Simulation summary

Q: What does HISS give for an O vacancy with added 2 F near the interface of Si4O5N2 on Si(001) (1.5 Å into the amorphous Si4O5N2 from interface 1) (remark: one site in one model; shallow levels aren't counted)?
A: The stable charge state throughout the Si band gap is 0.00 e.

Task: estimate the r2SCAN meta-GGA result for an O vacancy near the interface of a nitrided SiO<sub>2</sub> film on Si(001) (2-coordinated site (all Si) in amorphous SiO<sub>2</sub>, 2.7 Å away from interface 1) (remark: one site in one model; shallow levels aren't counted).
Answer: stable charge state throughout the Si band gap 0.00 e